Calculated properties

LaY2 in P-6m2 (-1.2% uniaxial strain along [11-20]) was studied in PBEsol, where its c-axis lattice parameter equals 17.28 angstrom, its volumetric mass density equals 5.449 g cm⁻³, its mean NN distance equals 3.516 angstrom, its minimum distance from Y to its nearest neighbors equals 3.466 angstrom, its longest Y–neighbour distance in the first coordination sphere equals 3.605 angstrom and its avg. transverse strain ε_T equals 0.298 %.
When unstrained SiC (6H, P63mc) is measured, a = 3.08, c = 15.12 Å (298 K) and the density is 3210 kg/m³ (300 K). moissanite-6H (silicon carbide) (-1% biaxial strain in the (10-10) plane) was studied in PBE, where its c-axis lattice parameter equals 15.03 angstrom, its volumetric mass density equals 3.229 g cm⁻³, its mean NN distance equals 1.882 angstrom, its minimum distance from C to its nearest neighbors equals 1.882 angstrom, its longest C–neighbour distance in the first coordination sphere equals 1.892 angstrom and its (10-10) out-of-plane strain equals 0.334 %.
RuNiAl2 in P4/mmm (-1% uniaxial strain along [100]) was studied in PBEsol, where its c-axis lattice parameter equals 5.689 angstrom, its volumetric mass density equals 7.112 g cm⁻³, its mean NN distance equals 2.530 angstrom, its minimum distance from Ni to its nearest neighbors equals 2.529 angstrom, its longest Ni–neighbour distance in the first coordination sphere equals 2.982 angstrom and its avg. transverse strain ε_T equals 0.307 %.
Within PBEsol, GaAl2P3 in I-4m2 (-2% biaxial strain in the (100) plane) is found to have a c-axis lattice parameter of 16.04 angstrom, a volumetric mass density of 3.026 g cm⁻³, a mean NN distance of 2.334 angstrom, a minimum distance from Al to its nearest neighbors of 2.334 angstrom, a longest Al–neighbour distance in the first coordination sphere of 2.355 angstrom and a (100) out-of-plane strain of 1.356 %.
Within PBE, MgTl2C2 in P-3m1 (remark: doubtful) is found to have a c-axis lattice parameter of 7.341 angstrom.
Within PBE, Hf3ZrSi4S4 in I4mm (-0.8% biaxial strain in the (100) plane) is found to have a c-axis lattice parameter of 16.11 angstrom, a volumetric mass density of 7.200 g cm⁻³, a mean NN distance of 2.582 angstrom, a minimum distance from S to its nearest neighbors of 2.632 angstrom, a longest S–neighbour distance in the first coordination sphere of 3.168 angstrom and a (100) out-of-plane strain of 0.402 %.
Within PBE, WMoN2 in P3m1 (-1% biaxial strain in the (10-10) plane) is found to have a c-axis lattice parameter of 6.295 angstrom, a volumetric mass density of 10.82 g cm⁻³, a mean NN distance of 1.981 angstrom, a minimum distance from Mo to its nearest neighbors of 1.988 angstrom, a longest Mo–neighbour distance in the first coordination sphere of 2.053 angstrom and a (10-10) out-of-plane strain of 1.387 %.
Within PBEsol, Mn2AuIn in P4/mmm (remark: doubtful) is found to have a c-axis lattice parameter of 5.795 angstrom.
Measurements on unstrained Be3Ti (NbBe3 type, R-3m) find a = 4.49, c = 21.32 Å. Measurements on unstrained Be3Ti (R-3m) find a density of 3.008 g/cm³ (X-ray density). Be3Ti in R-3m (+0.8% uniaxial strain along [11-20]) was studied in PBEsol, where its c-axis lattice parameter equals 21.07 angstrom, its volumetric mass density equals 3.087 g cm⁻³, its mean NN distance equals 2.250 angstrom, its minimum distance from Be to its nearest neighbors equals 2.132 angstrom, its longest Be–neighbour distance in the first coordination sphere equals 2.257 angstrom and its avg. transverse strain ε_T equals -0.163 %.
Experimentally, unstrained MoB (α, MoB type, I41/amd) has a = 3.11, c = 16.97 Å. Experimentally, unstrained MoB (α, tetragonal, I41/amd) has a density of 8.77 g/cm³. tetragonal molybdenum monoboride (+2% uniaxial strain along [100]) was studied in PBEsol, where its c-axis lattice parameter equals 16.82 angstrom, its volumetric mass density equals 8.630 g cm⁻³, its mean NN distance equals 2.094 angstrom, its minimum distance from B to its nearest neighbors equals 1.857 angstrom, its longest B–neighbour distance in the first coordination sphere equals 1.889 angstrom and its avg. transverse strain ε_T equals -0.518 %.
Within PBEsol, Rb2TeCl3Br3 in R3m (+3% uniaxial strain along [11-20]) is found to have a c-axis lattice parameter of 17.94 angstrom, a volumetric mass density of 3.655 g cm⁻³, a mean NN distance of 2.845 angstrom, a minimum distance from Cl to its nearest neighbors of 2.541 angstrom, a longest Cl–neighbour distance in the first coordination sphere of 2.546 angstrom and an avg. transverse strain ε_T of -0.781 %.
Within rev-vdW-DF2, InPO3 in R3m (-0.75% uniaxial strain along [11-20]) is found to have a c-axis lattice parameter of 6.811 angstrom, a volumetric mass density of 5.420 g cm⁻³, a mean NN distance of 1.684 angstrom, a minimum distance from P to its nearest neighbors of 1.543 angstrom, a longest P–neighbour distance in the first coordination sphere of 1.544 angstrom and an avg. transverse strain ε_T of 0.178 %.